{"formula": "a single B adatom on Ag(111)", "xc": "r2SCAN+rVV10", "d(ad–Ag), shortest, most stable site [Å]": 2.09, "zad − z_top(clean) at the lowest-energy site [Å]": 1.13, "Bader charge at the most stable site [e]": 0.07, "adatom local spin magnetic moment, magnitude, by Hirshfeld analysis at the energetically most favourable site [Bohr magnetons]": 0.00, "ΔE(hcp − fcc) [eV]": 0.002}